* amorphous mixed oxide of indium, gallium and zinc in the atomic proportions 3:1:2, O atom (bonded to 2 In and 2 Zn at 1.96 to 2.14 Å), pristine, quenched model 5: r²SCAN (remark: such values missed their lab check; a learned potential made the glass) quadrupole coupling C_Q of ¹⁷O -2.27 MHz, field-gradient asymmetry η 0.66
* amorphous In-Ga-Zn oxide (In:Ga:Zn = 2:1:2), O atom (bonded to 1 In, 1 Ga and 2 Zn; 2.48 Å from the defect) at an O vacancy holding one H (charge +1; as H on metal; the missing O was bonded to 2 In and 2 Zn; nearest metals Zn at 1.8 Å, Zn at 1.9 Å, In at 2.2 Å, In at 2.6 Å and Ga at 3.4 Å): HSE06 on r2SCAN geometries (remark: such values missed their lab check; a learned potential made the glass; the sign means little, as η is near 1) quadrupole coupling C_Q of ¹⁷O -2.24 MHz
* underdense amorphous InGaZnO4 of density 5.24 g/cm³, O atom (bonded to 3 In; to 3 In and 1 Zn without the defect; 1.99 Å from the defect) at interstitial H (charge -1; as a hydroxyl; nearest metals Zn at 2.5 Å, Ga at 2.5 Å, In at 2.6 Å, In at 2.7 Å and Zn at 3.0 Å): r²SCAN (remark: such values missed their lab check; a learned potential made the glass; metals trap two of the electrons, and in HSE06 such forms are almost never as stable as charge +1; includes a lasting rearrangement of the glass) quadrupole coupling C_Q of ¹⁷O 3.01 MHz, field-gradient asymmetry η 0.45
* amorphous In-Zn oxide (In:Zn = 1:3), O atom (bonded to 2 In and 2 Zn; to 2 In and 1 Zn without the defect; 3.48 Å from the defect) at an O vacancy (charge 0; the missing O was bonded to 2 In and 2 Zn; nearest metals Zn at 1.5 Å, In at 1.9 Å, In at 2.4 Å, Zn at 2.6 Å and Zn at 3.0 Å): HSE06 on r2SCAN geometries (remark: such values missed their lab check; a learned potential made the glass; it may ionize in a larger cell; includes a lasting rearrangement of the glass; the sign means little, as η is near 1) quadrupole coupling C_Q of ¹⁷O 3.26 MHz
* a-InZnO (In:Zn = 1:5), O atom (bonded to 4 Zn; 3.00 Å from the defect) (the higher in coupling of 2 such) at interstitial H (charge -1; as a hydroxyl; nearest metals Zn at 2.3 Å, Zn at 2.3 Å, In at 2.5 Å, Zn at 2.6 Å and Zn at 2.6 Å): HSE06 on r2SCAN geometries (remark: such values missed their lab check; a learned potential made the glass; it may ionize in a larger cell; metals trap two of the electrons, and in HSE06 such forms are almost never as stable as charge +1; includes a lasting rearrangement of the glass) quadrupole coupling C_Q of ¹⁷O 2.66 MHz
* amorphous In-Ga-Zn oxide (In:Ga:Zn = 1:3:6), O atom (bonded to 1 In, 1 Ga and 2 Zn at 1.88 to 2.25 Å), defect-free, quenched sample 3: r²SCAN (remark: such values missed their lab check; a learned potential made the glass) quadrupole coupling C_Q of ¹⁷O -2.86 MHz, field-gradient asymmetry η 0.82
* amorphous mixed oxide of indium, gallium and zinc in the atomic proportions 2:1:1, O atom (bonded to 1 In, 2 Ga and 1 Zn; 3.44 Å from the defect) at an O vacancy holding one H (charge -1; as H on metal; the missing O was bonded to 1 Ga and 2 Zn; nearest metals Zn at 1.6 Å, Ga at 1.6 Å, Zn at 2.2 Å, Zn at 2.6 Å and In at 3.3 Å): r²SCAN (remark: such values missed their lab check; a learned potential made the glass; the structure isn't a minimum in HSE06; it may ionize in a larger cell; metals trap two of the electrons, and in HSE06 such forms are almost never as stable as charge +1; the sign means little, as η is near 1) quadrupole coupling C_Q of ¹⁷O 3.73 MHz, field-gradient asymmetry η 0.93
* a-InZnO (In:Zn = 1:1), O atom (bonded to 2 In and 2 Zn at 2.01 to 2.19 Å), pristine, quenched model 1: HSE06 on r2SCAN geometries (remark: such values missed their lab check; a learned potential made the glass) quadrupole coupling C_Q of ¹⁷O 2.71 MHz
* amorphous mixed oxide of indium, gallium and zinc in the atomic proportions 1:1:4, O atom (bonded to 2 Ga and 1 Zn at 1.85 to 2.06 Å), pristine, quenched model 2: HSE06 on r2SCAN geometries (remark: such values missed their lab check; a learned potential made the glass) quadrupole coupling C_Q of ¹⁷O -3.71 MHz
* a-GaZnO (Ga:Zn = 5:1), O atom (bonded to 3 Ga at 1.87 to 2.00 Å), pristine, quenched model 2: LAK on r2SCAN geometries (remark: such values missed their lab check; a learned potential made the glass) quadrupole coupling C_Q of ¹⁷O 5.08 MHz
* amorphous In-Ga-Zn oxide (In:Ga:Zn = 3:1:1), O atom (bonded to 2 In and 1 Zn at 1.94 to 2.14 Å), defect-free, quenched sample 1: LAK on r2SCAN geometries (remark: such values missed their lab check; a learned potential made the glass) quadrupole coupling C_Q of ¹⁷O -4.59 MHz
* amorphous mixed oxide of indium, gallium and zinc in the atomic proportions 4:1:1, O atom (bonded to 2 In, 1 Ga and 1 Zn; 3.74 Å from the defect) at interstitial H (charge +1; as a hydroxyl; nearest metals In at 2.6 Å, Zn at 2.6 Å, In at 2.7 Å, In at 2.8 Å and Ga at 3.2 Å): r²SCAN (remark: such values missed their lab check; a learned potential made the glass) quadrupole coupling C_Q of ¹⁷O 1.97 MHz, field-gradient asymmetry η 0.33